amorphous Al<sub>2</sub>O<sub>3</sub> with 7.2 F atoms/nm², surface Al atom (bonded to F and 4 O, and to As of the adsorbate; 1.8 Å below the adsorbate-free surface's top heavy atom) beside intact adsorbed AsH3, adsorbed at a surface density of 0.90 × 10¹⁴ per cm² by PBEsol ΔSCF on r2SCAN+rVV10 geometries (remark: its lab check passed, but had no case like this; one small patch, and a learned potential made the glass; the surface is metastable, as it has a lower form) → Al 2p3/2 chemical shift referenced to the substrate's own Al 2p3/2 line 0.49 eV
Ti monomer at a close-packed step on V(110) by transition-state theory on PBEsol (remark: the same calculation in r2SCAN+rVV10 missed its lab check on barriers) → interlayer mass-transport rate per path, hopping mechanism, downward, at 25 °C 1.2e-07 s⁻¹, interlayer mass-transport rate per path, hopping mechanism, downward, at 100 °C 0.00094 s⁻¹, interlayer mass-transport rate per path, hopping mechanism, downward, at 250 °C 27 s⁻¹, interlayer mass-transport rate per path, hopping mechanism, downward, at 400 °C 8000 s⁻¹
NH<sub>2</sub>- and NH-covered beta-phase Si<sub>3</sub>N<sub>4</sub>(10-10) (4.5 and 4.5 per nm², respectively), Cl atom (bonded to Al; accepting 2 H bonds from N) of intact adsorbed AlMe2Cl, adsorbed at a surface density of 0.76 × 10¹⁴ per cm² by PBEsol ΔSCF on r2SCAN+rVV10 geometries (remark: not checked against measurements) → core-level Cl 2p3/2 binding-energy shift relative to Cl bonded to Al in gaseous AlMe2Cl -2.17 eV
amorphous In-Ga-Zn-O (In:Ga:Zn = 2:1:2), O atom (neighbours Ga at 1.81 Å (which has 4 O), Ga at 1.83 Å (4 O), Zn at 1.93 Å (4 O); 2.66 Å from the defect) at interstitial H (charge -1; as H on metal; nearest metals In at 1.8 Å, In at 2.2 Å, Ga at 2.7 Å, Zn at 2.8 Å and Ga at 2.9 Å) by HSE06 on r2SCAN geometries (remark: such values missed their lab check; a learned potential made the glass; usually not the lowest form at this charge) → ¹⁷O quadrupolar coupling constant C_Q 5.29 MHz, quadrupole asymmetry parameter η 0.09
bilayer of PtSSe (Se-Pt-S from the bottom) on H-MoTe2 in AbA CbA stacking, site order bottom to top, uppercase = anion, coherently strained layers by optB86b-vdW (remark: not checked against measurements) → change in electrostatic potential from the bottom vacuum to the top vacuum -882.4 mV, interlayer C-mode frequency (rigid-layer approximation) 12.8 cm^-1, rigid-layer compressional mode frequency 21.8 cm^-1
F-passivated 2×1 Si(100) surface with each dimer atom capped by a single F, one impact of a neutral 5 eV H atom, normal incidence at 0 K, aimed 0.1 Å off the highest Si, the path missing an F 1.5 Å above the top by 0.59 Å and a top-level Si by 0.10 Å, z measured downward from the host's highest atom, negative above it by r2SCAN molecular dynamics (remark: the total energy wasn't well conserved; one trajectory, not a mean) → increase in potential energy at t = 0.3 fs -0.01 eV, increase in potential energy at t = 2.3 fs 0.04 eV, increase in potential energy at t = 4.4 fs 0.38 eV, increase in potential energy at t = 6.6 fs 1.17 eV, increase in potential energy at t = 9.1 fs 2.09 eV, increase in potential energy at t = 11.6 fs 0.69 eV
gas-phase reaction MgCp(NMe2) → MgCp + NMe2 by a collision-limit estimate on ωB97M-V//PBE0-D3(BJ) (remark: not checked against measurements) → log10(k∞,max/s⁻¹) at 200 °C -13.7, log10(k∞,max/s⁻¹) at 300 °C -8.1, log10(k∞,max/s⁻¹) at 400 °C -4.2
ZrHfO<sub>4</sub> (space group Pc), V<sub>O</sub>–Si<sub>Hf</sub> pair, polar orthorhombic phase, Hf and Zr in alternate (001) planes, charge +2, at a 3-fold site of O, C1 symmetry, local vibrational mode: the highest of 2, mainly a stretch of O-Si by PBEsol at r2SCAN's lattice (remark: its lab check passed, but had no case like this) → harmonic wavenumber 806 cm^-1
wurtzite GaN (space group P63mc), Li on Ga's site next to Si on Ga's site, charge 0, spin 1/2, about Cs symmetry, nucleus: Ga with 4 N at 1.93 to 1.95 Å, 1.94 Å from the atom with the most spin by PBEsol on HSE06 geometries (remark: the isotropic part lacks core polarization) → ⁶⁹Ga isotropic hyperfine coupling -67.7 MHz, Ga-69 dipolar hyperfine constant A<sub>dip</sub> (A∥ = A<sub>iso</sub> + 2A_dip) -1.73 MHz
fourth transition state in the aqueous cleavage of the Si-N bond of Si(NH2)(OH)2-NHSiH3 (a cluster model of silicon nitride) by HF2⁻ with NH4⁺, 3 further explicit waters, etchant at 1 mol/L, its parts already together, associative path; at this point: Si-N breaks by ωB97M-V/SMD//B3LYP-D4 → WBI of the Si–N bond to the leaving group 0.21, intrinsic atomic orbital (IAO) charge on the Si center 1.88 e, leaving N atom charge (IAO) -0.97 e
bimolecular gas-phase abstraction step NH<sub>2</sub> + Hf(CH<sub>3</sub>O)<sub>4</sub> → NH<sub>3</sub> + Hf(CH<sub>3</sub>O)<sub>3</sub>(HCHO) by transition-state theory with Eckart tunneling on r2SCAN-D4//ωB97X-D3(BJ) (remark: not checked against measurements; overstated, as the saddle lies below the reactants) → log10 k<sub>HPL</sub> at 100 °C (k in cm³/molecule/s) -9.3, log10 k<sub>HPL</sub> at 200 °C (k in cm³/molecule/s) -9.7, log10 k<sub>HPL</sub> at 300 °C (k in cm³/molecule/s) -10.2, log10 k<sub>HPL</sub> at 400 °C (k in cm³/molecule/s) -10.5
HCOOH adsorbed on Rh(111) precovered with 1.9 (MeCp) per nm², 1.57 nm² cell by rev-vdW-DF2 → shortest adsorbate-to-substrate O–Rh bond distance 2.21 Å, longest O-C bond length in the adsorbate 1.31 Å, length of the C–H bond in the adsorbed state 1.10 Å, length of the O–H bond in the adsorbed state 1.05 Å